First-principles data

Within MACE-MPA-0 (machine-learned potential), TaRuCoAl in P4mm is found to have a K_0 of 223 GPa.
Within PBE+U, AlInGa2Zn2O8 in C2/m is found to have a K_0 of 160 GPa.
Within PET-OMat-S (machine-learned potential), Cu3PtAl12 in Im-3m is found to have a K_0 of 106 GPa.
Within MACE-MPA-0 (machine-learned potential), Na2ClF in P4/mmm is found to have a K_0 of 27 GPa.
AsP in R3m was studied in LDA, where its K_0 equals 69 GPa.
ordered BiSbSe1.5Te1.5 in C2/m was studied in PET-MAD-S 1.6+D3(BJ) (machine-learned potential), where its K_0 equals 33 GPa.
ordered Ba0.5Sr0.5ZrO3 in Fm-3m was studied in rigid-ion Morse (force field), where its K_0 equals 181 GPa.
Within revPBE, ordered Si0.625Ge0.375 in P-43m is found to have a K_0 of 75 GPa.
Within PBE+D4, Mg4AgAu3 in Im-3m is found to have a K_0 of 84 GPa.
Co3Au in Pm-3m was studied in PET-OMat-S (machine-learned potential), where its K_0 equals 181 GPa.
Within MACE-MPA-0+D3(BJ) (machine-learned potential), ordered InSb0.5P0.5 in P-4m2 is found to have a K_0 of 54 GPa.
Zr2SnPtS8 in C2/m was studied in PET-MAD-S 1.6 (machine-learned potential), where its K_0 equals 44 GPa.
Within GFN1-xTB (tight binding), GaAlP2 in P-4m2 is found to have a K_0 of 69 GPa.
Within MACE-MPA-0 (machine-learned potential), MgInAlO4 in R3m is found to have a K_0 of 154 GPa.
Within PET-OMat-S (machine-learned potential), Ga5Al2As3Sb4 in R3m is found to have a K_0 of 49 GPa.
Within PET-OMat-S (machine-learned potential), Pd4SiGe3 in P21/m is found to have a K_0 of 127 GPa.
RbAlGeO4 in P6_3 was studied in PBE, where its K_0 equals 57 GPa.
Within r2SCAN, WPN in P3m1 is found to have a K_0 of 259 GPa.
ordered Hf0.5Zr2.5N4 in R-3m was studied in PET-MAD-S 1.6 (machine-learned potential), where its K_0 equals 220 GPa.
ordered InAs0.25P0.5Sb0.25 in P-42m was studied in LDA, where its K_0 equals 60 GPa.
Within PBEsol, ordered Ba0.5Sr0.5TeO3 in Pm is found to have a K_0 of 51 GPa.
AlGa2B3N3P3 in P-62m was studied in PBE+D3(BJ), where its K_0 equals 81 GPa.
Cu3Au-type Ag3Au was studied in EAM (force field), where its K_0 equals 113 GPa.
Within SevenNet-l3i5 (machine-learned potential), VWSi4 in C2/m is found to have a K_0 of 206 GPa.
Within PBEsol, TiSiC2 in R3m is found to have a K_0 of 189 GPa.
Within PET-OMAD-S (machine-learned potential), Mg2AgLa in Fm-3m is found to have a K_0 of 43 GPa.
Within MACE-MPA-0 (machine-learned potential), Si3GeSn2 in Imm2 is found to have a K_0 of 66 GPa.
ordered Mg0.25Cd0.25Zn0.375Hg0.125Te in Cm was studied in PET-MAD-S 1.6 (machine-learned potential), where its K_0 equals 41 GPa.
MgHgZnTe3 in P3m1 was studied in PBEsol, where its K_0 equals 42 GPa.
BaSr2Sc2S6 in I4mm was studied in PET-MAD-S 1.6 (machine-learned potential), where its K_0 equals 53 GPa.
Within SevenNet-l3i5+D3(BJ) (machine-learned potential), ordered In0.5Ga0.5Se in P6_3mc is found to have a K_0 of 31 GPa.
ordered AgAl0.75Ga0.25O2 in R-3m was studied in SevenNet-l3i5 (machine-learned potential), where its K_0 equals 152 GPa.